DFT results

| Compound | System | Method | Remark | Adsorption energy of the intact molecule, negative when bound [eV] |
|---|---|---|---|---|
| TiN (100), bare | tetrakis(dimethylamido)hafnium adsorbed, 1.16 nm² cell | RPBE//r²SCAN+rVV10 | not checked against measurements | 0.68 |
| amorphous SiO$_{2}$ with 4.1 OH/nm² | tricarbonyl(trimethylenemethane)ruthenium adsorbed on a full inhibitor layer of 1,2,4-triazole (bound by triazole + OH* → C2H2N3* + H2O; 3.4 per nm²), less one molecule per cell,, 1.45 nm² cell | rev-vdW-DF2//r²SCAN+rVV10 | not checked against measurements; one patch of a glass that a learned potential made; the slab has a lower form | -0.61 |
| clean (0001) facet of Ru | bis(ethylcyclopentadienyl)ruthenium adsorbed on a full inhibitor layer of HCOOH (bound by HCOOH → CHO2* + ½ H2; 7.6 per nm²), 1.57 nm² cell | rev-vdW-DF2//r²SCAN+rVV10 | not checked against measurements | -0.76 |
| amorphous HfO2 with 6.7 OH per nm² | (cyclopentadienyl)tris(dimethylamido)hafnium adsorbed on a full inhibitor layer of trichloro(propyl)silane (bound by Si(nPr)Cl3 + H* → SiC3H7Cl2* + HCl; 2.5 per nm²), 1.19 nm² cell | ωB97M-V//r²SCAN+rVV10 | not checked against measurements; one patch of a glass that a learned potential made | -0.94 |
| amorphous Si$_{3}$N$_{4}$ surface with 4.3 NH$_{2}$ nm⁻² and 4.3 NH nm⁻² | WCl5 adsorbed on a full inhibitor layer of acetic acid (bound by AcOH + NH2* → C2H3O2* + NH3; 4.3 per nm²), less one molecule per cell,, 1.16 nm² cell | rev-vdW-DF2//r²SCAN+rVV10 | not checked against measurements; one patch of a glass that a learned potential made; the slab has a lower form | -1.11 |
| clean (111) facet of Cu | pyridine adsorbed, 0.88 nm² cell | RPBE//r²SCAN+rVV10 | not checked against measurements | 0.01 |
| clean (110) facet of W | (cyclopentadienyl)tris(dimethylamido)hafnium adsorbed on a full inhibitor layer of butyl(dimethylamino)dimethylsilane (bound by SiMe2(nBu)(NMe2) → SiC8H20N* + ½ H2; 2.0 per nm²), 1.48 nm² cell | r²SCAN+rVV10 | not checked against measurements | -0.99 |
| amorphous Al2O3 with 7.2 OH per nm² | Mo(CO)6 adsorbed on a full inhibitor layer of benzotriazole (bound by benzotriazole + OH* → C6H4N3* + H2O; 3.6 per nm²), less one molecule per cell,, 1.11 nm² cell | optB88-vdW//r²SCAN+rVV10 | not checked against measurements; includes a rearrangement of the surface; one patch of a glass that a learned potential made; the slab has a lower form | -1.01 |